{"formula": "Nb2RuB2", "sg": "P4/mbm", "xc": "r2SCAN", "Nb 4d partial density of states at the Fermi level per eV per Nb atom": 0.67, "Ru 4d partial density of states at the Fermi level per eV per Ru atom": 0.72, "B 2p partial density of states at the Fermi level per eV per B atom": 0.089}
{"formula": "tetragonal MnMoNbO6", "sg": "P4_2nm", "xc": "HSE06", "calculated VBM–CBM gap [eV]": 1.73}
{"formula": "monoclinic CrMoO6Ta", "sg": "C2/c", "xc": "r2SCAN+U", "m(Cr) [μ_B]": 2.43, "m(Ta) [μ_B]": 0.03, "m(Mo) [μ_B]": 1.20}
{"formula": "tetragonal AgPt5", "sg": "P4/mmm", "xc": "r2SCAN", "magnetic moment per atom [μB per atom]": 0.12}
{"formula": "monoclinic Ag2Cu3Ga8", "sg": "P2/m", "xc": "r2SCAN", "mean atomic volume [A^3/atom]": 16.5}
{"formula": "rhombohedral PtRhTe3", "sg": "R-3m", "xc": "r2SCAN+rVV10", "density of states at the Fermi level with spin-orbit coupling [per eV per atom]": 0.47}
{"formula": "tetragonal CuNb5Pt4", "sg": "P4/mmm", "xc": "r2SCAN", "real permittivity ε′ at 633 nm": -8.0, "imaginary relative permittivity (2nk) at 633 nm": 30}
{"formula": "LaPd2Ge", "sg": "Pnma", "xc": "r2SCAN", "average Bader charge of La [e]": 1.55, "average Bader charge of Pd [e]": -0.68, "average Bader charge of Ge [e]": -0.19}
{"formula": "monoclinic NpS6Tl3V2", "sg": "C2/m", "xc": "r2SCAN", "modulus of the Np atomic spin moment with SO coupling [μ_B]": 2.98, "total spin magnetic moment with spin-orbit coupling [μB per formula unit]": 7.86}
{"formula": "orthorhombic BiLa4OSn", "sg": "Cmcm", "xc": "r2SCAN+rVV10", "E_f [eV per atom]": -1.58}
{"formula": "Ba3SrBr8", "sg": "I4/mmm", "xc": "r2SCAN+rVV10", "electron effective mass for density of states calculations [m0]": 0.71, "effective density of states in the conduction band at 300 K [cm⁻³]": 1.5e+19, "energy separation between the two lowest conduction bands [eV]": 0.29, "effective mass of holes [m0]": 1.0, "valence-band density-of-states effective mass [m0]": 3.3, "300 K effective density of valence-band states NV [cm⁻³]": 1.5e+20}
{"formula": "monoclinic Cr3CuO8", "sg": "C2/m", "xc": "r2SCAN+U", "nearest-neighbour Cr–O distance [Å]": 1.61, "nearest-neighbour Cu–O distance [Å]": 1.95}
{"formula": "MnWO4", "sg": "Cmcm", "xc": "r2SCAN+U", "electron effective mass [m0]": 6.50}
{"formula": "tetragonal Ge2Mn2Sm", "sg": "I4/mmm", "xc": "r2SCAN", "electron occupation of the 5d subshell per samarium atom": 2.2, "EF-referenced center of mass of the occupied Sm 5d partial DOS [eV]": -2.68, "electron occupation of the 3d subshell per manganese atom": 5.6, "EF-referenced center of mass of the occupied Mn 3d partial DOS [eV]": -3.14, "electron occupation of the 4s subshell per germanium atom": 1.4, "EF-referenced center of mass of the occupied Ge 4s partial DOS [eV]": -9.26}
{"formula": "KLiHg2F8", "sg": "P-1", "xc": "r2SCAN shifted to the HSE06 gap", "calculated absorption onset relative to the band gap [eV]": 0.01, "direct absorption edge (α = 10 μm⁻¹) [eV]": 2.31, "optical absorption coefficient for vertical transitions at a wavelength of 589 nm [per μm]": 0.00, "ideal solar cell efficiency for a 0.5 μm thick absorber with direct absorption only [%]": 6.3}
{"formula": "rhombohedral BSe3V", "sg": "R-3", "xc": "r2SCAN+rVV10", "absolute value of the nuclear quadrupole coupling constant of boron [MHz]": 1.19, "highest ν_NQR(B) [MHz]": 0.593, "electric field gradient Vzz at Se [×10²¹ V/m²]": 8.88, "EFG asymmetry (Se)": 0.69}
{"formula": "monoclinic AgNiSe3", "sg": "C2/m", "xc": "r2SCAN", "electronic density of states at the Fermi level N(EF) [per eV per atom]": 0.13}
{"formula": "tetragonal PZnZr4", "sg": "P4/mcc", "xc": "r2SCAN", "E_f [eV per atom]": -0.68}
{"formula": "triclinic C14H18ClNO3", "sg": "P-1", "xc": "r2SCAN+rVV10", "mean atoms-in-molecules (AIM) basin volume for C [Å^3]": 9.1, "mean atoms-in-molecules (AIM) basin volume for H [Å^3]": 6.3, "mean atoms-in-molecules (AIM) basin volume for O [Å^3]": 16.7, "mean atoms-in-molecules (AIM) basin volume for N [Å^3]": 13.2, "mean atoms-in-molecules (AIM) basin volume for Cl [Å^3]": 30.2}
{"formula": "orthorhombic HfTi", "sg": "Cmcm", "xc": "r2SCAN", "electronic density of states at the Fermi level N(EF) [per eV per atom]": 0.87}
{"formula": "MnPd4Au", "sg": "Cmmm", "xc": "r2SCAN", "magnetic moment per atom [μB per atom]": 0.00}
{"formula": "tetragonal AlAu2LaSn", "sg": "P4/nmm", "xc": "r2SCAN", "ε″ (interband, 3 eV)": 12, "ε″ (interband, 5 eV)": 7.0}
{"formula": "orthorhombic Co3Rb2S4", "sg": "Ibam", "xc": "r2SCAN", "m*h,a [m0]": 6.8, "effective mass of holes in the b direction [m0]": 12}
{"formula": "trigonal BiCl6LiSn", "sg": "P-31c", "xc": "r2SCAN+rVV10", "electron occupation of the 6s subshell per bismuth atom": 2.0, "band center ε_6s − E_VBM of occupied Bi states [eV]": -9.72, "electron occupation of the 6p subshell per bismuth atom": 1.8, "electron occupation of the 5s subshell per tin atom": 1.9, "band center ε_5s − E_VBM of occupied Sn states [eV]": -4.67, "electron occupation of the 5p subshell per tin atom": 1.3}